## Hf2WO6F2 (Cmm2), interstitial H
the study of a defect (r²SCAN, against HSE06's band edges, with one trapped carrier's self-interaction removed) results
formation energy of the defect with the Fermi level at mid-gap, under growth conditions that favour it: -0.18 eV

## CuZn14Ga3Al6TaV7N32 (P1), Li substitutional on Zn
the study of a defect (r²SCAN, against HSE06's band edges, with one trapped carrier's self-interaction removed) results
formation energy of the defect with the Fermi level at mid-gap, under growth conditions that favour it: 0.56 eV

## InAl7Sb8 (Pmn21), H interstitial
the study of a defect (r²SCAN+rVV10, against HSE06's band edges) results
formation energy of the defect with the Fermi level at mid-gap, under growth conditions that favour it: 1.39 eV

## Zn2SiO4 (Pbca), interstitial H
the study of a defect (r²SCAN, against HSE06's band edges) results
formation energy of the defect with the Fermi level at mid-gap, under growth conditions that favour it: 0.14 eV

## HgI2 (Ibam), Na substitutional on Hg
the study of a defect (r²SCAN+rVV10, against HSE06's band edges) results
formation energy of the defect with the Fermi level at mid-gap, under growth conditions that favour it: 0.65 eV

## CuHgAlSe3 (C2221), interstitial H
the study of a defect (r²SCAN+rVV10, against HSE06's band edges) results
formation energy of the defect with the Fermi level at mid-gap, under growth conditions that favour it: 1.44 eV

## GaC2H6TeBr (P1), Zn substitutional on Ga
the study of a defect (r²SCAN+rVV10, against HSE06's band edges) results
formation energy of the defect with the Fermi level at mid-gap, under growth conditions that favour it: 0.52 eV

## tetragonal Cu3AsS4, Ni substitutional on Cu
the study of a defect (r²SCAN, against HSE06's band edges) results
formation energy of the defect with the Fermi level at mid-gap, under growth conditions that favour it: 0.73 eV

## GaSi3Sb (Cc), interstitial H
the study of a defect (r²SCAN+rVV10, against HSE06's band edges) results
formation energy of the defect with the Fermi level at mid-gap, under growth conditions that favour it: 1.61 eV

## Ag3TaTe4 (P-43m), H interstitial
the study of a defect (r²SCAN, against HSE06's band edges) results
formation energy of the defect with the Fermi level at mid-gap, under growth conditions that favour it: 1.83 eV

## Li7CuGa8Te16 (P-4), interstitial H
the study of a defect (r²SCAN, against HSE06's band edges) results
formation energy of the defect with the Fermi level at mid-gap, under growth conditions that favour it: 1.85 eV

## CdZnTe2 (I-42d), H interstitial
the study of a defect (r²SCAN+rVV10, against HSE06's band edges) results
formation energy of the defect with the Fermi level at mid-gap, under growth conditions that favour it: 2.11 eV

## ZnGe2I6 (Fdd2), Te substitutional on I
the study of a defect (r²SCAN+rVV10, against HSE06's band edges, with one trapped carrier's self-interaction removed) results
formation energy of the defect with the Fermi level at mid-gap, under growth conditions that favour it: 0.06 eV

## HfOSe (P213), As substitutional on Se
the study of a defect (r²SCAN, against HSE06's band edges, with one trapped carrier's self-interaction removed) results
formation energy of the defect with the Fermi level at mid-gap, under growth conditions that favour it: 0.79 eV

## chalcopyrite LiGaTe2, H interstitial
the study of a defect (r²SCAN, against HSE06's band edges) results
formation energy of the defect with the Fermi level at mid-gap, under growth conditions that favour it: 1.90 eV

## Mg2ZnBeTe4 (I-4), Sb substitutional on Te
the study of a defect (r²SCAN, against HSE06's band edges) results
formation energy of the defect with the Fermi level at mid-gap, under growth conditions that favour it: 0.67 eV

## MgBe3Te4 (Pmn21), Sb on Te's site
the study of a defect (r²SCAN, against HSE06's band edges, with one trapped carrier's self-interaction removed) results
formation energy of the defect with the Fermi level at mid-gap, under growth conditions that favour it: 0.38 eV

## LaAu3O6 (P21/m), N substitutional on O
the study of a defect (r²SCAN, against HSE06's band edges) results
formation energy of the defect with the Fermi level at mid-gap, under growth conditions that favour it: 3.89 eV

## Mg2ZnTe3 (Cc), H interstitial
the study of a defect (r²SCAN+rVV10, against HSE06's band edges) results
formation energy of the defect with the Fermi level at mid-gap, under growth conditions that favour it: 1.73 eV

## AlSiCN (P3m1), H interstitial
the study of a defect (r²SCAN, against HSE06's band edges) results
formation energy of the defect with the Fermi level at mid-gap, under growth conditions that favour it: 2.24 eV

## LaTiO2N (P212121), F substitutional on O
the study of a defect (r²SCAN, against HSE06's band edges) results
formation energy of the defect with the Fermi level at mid-gap, under growth conditions that favour it: 0.12 eV

## Ba3Si4Te (I4/mcm), H interstitial
the study of a defect (r²SCAN, against HSE06's band edges) results
formation energy of the defect with the Fermi level at mid-gap, under growth conditions that favour it: 0.78 eV

## YB3O6 (Ibam), interstitial H
the study of a defect (r²SCAN, against HSE06's band edges) results
formation energy of the defect with the Fermi level at mid-gap, under growth conditions that favour it: 1.94 eV

## Be3Se2S (Imm2), Li on Be's site
the study of a defect (r²SCAN+rVV10, against HSE06's band edges, with one trapped carrier's self-interaction removed) results
formation energy of the defect with the Fermi level at mid-gap, under growth conditions that favour it: 0.07 eV